Ga6Ge2Ni4Zn [R-3m], (01-15)-oriented surface, spin polarisation off | r²SCAN | surface energy σ 1.00 J m⁻²
CsGdNi4Si4 [P4/mmm] | r²SCAN | shear modulus 30 GPa | modulus of elasticity 76 GPa
HfSe3 (hafnium triselenide) [P21/m] | the study of doping limits (r2SCAN+rVV10, against HSE06's band edges) | n-type doping limit (E_CBM − E_F) -0.34 eV | p-type Fermi level limit above E_v -0.83 eV
Ga16Ir15 [Fm-3m] | r²SCAN | mass per unit volume 15.21 g/cc | formation energy ΔE_cp relative to the most competing phases 4 meV atom⁻¹ | cohesive energy (E_coh) 5.36 eV atom⁻¹ | DOS at the Fermi level 0.24 per eV per atom
BaTe9Zr8 [P-6m2] | r²SCAN (remark: the magnetic order is undecided) | largest atomic magnetic moment 0.10 μB | spontaneous magnetization 0.01 T | spin polarization ratio at the Fermi energy (absolute value) 48 %
Be2MgO8P2 [C2/c] | r²SCAN | mass per unit volume 2.71 g/cc | formation energy ΔE_cp relative to the most competing phases 17 meV atom⁻¹ | cohesive energy (E_coh) 5.73 eV atom⁻¹
BHf2P [P63/mmc] | r²SCAN | computed E_g 0.00 eV
B3Hf2Mg [P-3m1] | r²SCAN | mass per unit volume 8.81 g/cc | formation energy ΔE_cp relative to the most competing phases 17 meV atom⁻¹ | cohesive energy (E_coh) 6.29 eV atom⁻¹ | DOS at the Fermi level 0.16 per eV per atom
Fe2Si2Zr [I4/mmm] | r²SCAN | mean atomic volume 14.3 Å3/atom
Zn2SiSe4 [I-4] | the study of doping limits (r2SCAN+rVV10, against HSE06's band edges) | p-type Fermi level limit above E_v 0.33 eV | n-type doping limit (E_CBM − E_F) 0.77 eV | lesser of the p-type doping limit above E_V and the n-type doping limit below E_C 0.33 eV
NiAs-type PtBi [P63/mmc], (10-10) surface | r²SCAN | work function Φ 4.16 eV
C3CeNb2 [P-3m1] | r²SCAN | mass per unit volume 7.81 g/cc | formation energy ΔE_cp relative to the most competing phases 30 meV atom⁻¹ | cohesive energy (E_coh) 7.15 eV atom⁻¹ | DOS at the Fermi level 0.47 per eV per atom
HgSc16Se32Sr7 [P1] | HSEsol | mass per unit volume 4.53 g/cc | formation energy ΔE_cp relative to the most competing phases 41 meV atom⁻¹
HgInLiS2Se2Zn [P1] | r2SCAN+rVV10 | mean atomic volume 23.9 Å3/atom
Zn9GeF20 [C2/m] | HSE | magnetization M 0.00 Bohr magnetons per atom
YRh2 [Fd-3m], (211) surface | r²SCAN | work function Φ 3.80 eV
Ni2Y [P6/mmm], (10-12)-oriented surface, spin polarisation off | DFT-LDA | surface energy σ 1.83 J m⁻²
AuSn2Zr6 [P-62m] | r2SCAN+rVV10 | bulk modulus B_0 120 GPa
CaGa3Ni [I4mm] | r²SCAN | shear modulus 34 GPa | modulus of elasticity 90 GPa
Co4Zr5 [I-43m] | r²SCAN | computed E_g 0.00 eV
BaBiZr [I4/mmm], face: (0 0 1) | a learned potential, on slabs that it relaxed and DFT didn't | mean surface energy γ of the equilibrium morphology (slabs relaxed by ML force field, not by DFT) 0.49 J m⁻² | surface area share of the dominant form in the equilibrium morphology (slabs relaxed by ML potential, not DFT) 55 % | equilibrium morphology flatness from MLFF-optimised slabs without DFT re-optimisation 3 | equilibrium crystal shape (ECS) elongation from MLFF-relaxed slabs without DFT relaxation 1 | Wulff shape sphericity (MLIP-relaxed slabs, no DFT relaxation) 0.77 | Wulff area fraction of {001} from slabs relaxed with a machine-learned potential and not with DFT 55 %
TmNiC2 [Amm2], (111) surface, no spin | r²SCAN | surface energy σ 1.60 J m⁻²
OV3 [P21/m], (120)-oriented surface | r²SCAN | surface energy σ 1.74 J m⁻²
Ge4Lu7O20Tl [Pc] | r²SCAN | shear modulus 52 GPa | modulus of elasticity 131 GPa
Ge4V4Re2O25 [P-1] | r2SCAN+rVV10 | magnetization M 0.00 Bohr magnetons per atom
GeN2TeZr6 [Pmmn] | r²SCAN | mass per unit volume 7.34 g/cc | formation energy ΔE_cp relative to the most competing phases 19 meV atom⁻¹ | cohesive energy (E_coh) 6.24 eV atom⁻¹ | DOS at the Fermi level 0.31 per eV per atom
tetragonal zinc phosphide | r²SCAN | mass per unit volume 4.69 g/cc | formation energy ΔE_cp relative to the most competing phases -73 meV atom⁻¹ | cohesive energy (E_coh) 2.51 eV atom⁻¹; vs measured: density = 4.55 g/cm³ (tetragonal D5_9 type)
Ba5La3Sb6 [P21] | r2SCAN+rVV10 | bulk modulus B_0 38 GPa
TlVO3 (thallium metavanadate) [Pnma] | r²SCAN | flatness of the Wulff construction 1.44 | area fraction of the dominant facet family in the Wulff shape 63 %
OZr4 [R-3], He_i | r²SCAN | binding energy of a single interstitial He atom -2.43 eV | effective volume of one added helium atom 6.3 Å^3 | change in total magnetization of the cell upon insertion of one He atom 0.00 μB
Li7PZn [P3m1], (10-13)-oriented surface | r²SCAN | surface energy σ 0.62 J m⁻²
Al3HO5 [Cc] | r²SCAN | formation enthalpy -2.92 eV atom⁻¹